Simulation summary

Formula & Space group & Case & Method & Remark & Result \\
\hline
ZrRuSi & Pnma & uniaxially strained by +2.4% along [001] & BEEF-vdW & - & density of states within about 0.4 eV of the Fermi level 0.566 states/eV per atom \\
Sr2FeTaO6 & P4/mmm & - & r²SCAN & - & net moment 0.47 μB per atom \\
Cu5In2 & Cccm & - & WC & doubtful: it includes the strain energy of another functional's geometry & energy of formation 0.02 eV per atom \\
RuIrO4 & Cmmm & uniaxially strained by +3% along [010] & GGA-PBEsol & - & volume 10.7 Å³ per atom \\
In2CN2O2 & P63/mmc & - & GGA-PBEsol & - & mean electron mass 0.41 electron masses \\
LiAg2VS3Se & Cm & - & GGA-PBEsol & - & transverse speed of sound in a polycrystal 1.503 km/s; elastic Debye temperature 169.8 K \\
Bi2VAlO6 & P4/mmm & - & HSEsol & - & calculated band gap 0.00 eV \\
Pt7Co & I4/mmm & - & LDA & not the ground state & density of states within about 0.4 eV of the Fermi level 1.472 states/eV per atom; largest spin moment on one atom 1.952 μB \\
InSc2Al4N7 & R3m & (0001)-plane biaxial strain: +1% & HSE06 & - & calculated band gap 2.71 eV \\
V2Fe3Ni4 & C2/m & - & GGA-PBEsol & doubtful & energy of formation -0.14 eV per atom \\
MoAs2 & C2/m & (010)-plane biaxial strain: +1% & PET-MAD-S 1.6 (machine-learned potential) & - & energy relative to the unstrained cell 2.738 meV/atom; mean in-plane stress, positive in tension 2.408 GPa \\
In2VF6 & C2/m & spins ferromagnetic & LDA+U & - & largest spin moment on one atom 1.029 μB \\